[r2SCAN+rVV10] MgO (100) deposited on Ba3In2O6 (001): work of separation = 0.814 J/m², shortest distance across = 2.12 Å, interface dipole = 1.37 eV
[r2SCAN+rVV10] F-43m ZnS(110) on Pm-3m LaAlO3(110): work of separation = 1.37 J/m², shortest distance across = 2.00 Å, interface dipole = 1.45 eV
[r2SCAN+rVV10] Fm-3m Ir(111) on Fm-3m LiH(100) (remark: this method failed a lab check: work of separation): work of separation = 1.92 J/m²
[r2SCAN+rVV10] BaTe (100) deposited on MgIn2S4 (100): work of separation = 0.374 J/m², shortest distance across = 2.90 Å, interface dipole = -1.22 eV
[r2SCAN+rVV10] P63mc BeO(10-10) on Pnma GdAlO3(110): work of separation = 1.92 J/m², shortest distance across = 1.63 Å, interface dipole = 1.66 eV
[r2SCAN+rVV10] TaS2 (0001) deposited on Ru (0001): work of separation = 2.30 J/m², shortest distance across = 2.34 Å, contact potential = 0.923 eV
[r2SCAN+rVV10] Cs2PbCl6 (110) deposited on Bi2Sn2O7 (110): work of separation = 0.474 J/m², shortest distance across = 2.91 Å, interface dipole = -0.290 eV
[r2SCAN+rVV10] Co(0001) on ZrO2(001) (baddeleyite structure) (remark: this method failed a lab check: a work of adhesion's change between two substrates): work of separation = 1.58 J/m², work of adhesion (at most twice the metal's surface energy) = 1.58 J/m², contact angle = 112 degrees; vs lab value: Co on ZrO2: work of adhesion 1.26 J/m² (liquid metal, in Ar + H2, sessile drop contact angle)
[r2SCAN+rVV10] BaS3 (001) deposited on Cs2HgO2 (001): work of separation = 0.166 J/m², shortest distance across = 3.68 Å, interface dipole = 1.47 eV
[r2SCAN+rVV10] NaH (100) deposited on Sr4As2O (001), lattice match 2: work of separation = 0.433 J/m², shortest distance across = 2.49 Å, interface dipole = -0.816 eV
[r2SCAN+rVV10] NaMgF3 (001) deposited on CaP (10-10): work of separation = 1.66 J/m², shortest distance across = 2.26 Å, interface dipole = 0.331 eV
[r2SCAN+rVV10] Bi2SiO5 (110) deposited on Bi2GeO5 (110): work of separation = 1.76 J/m², shortest distance across = 2.16 Å, interface dipole = -0.126 eV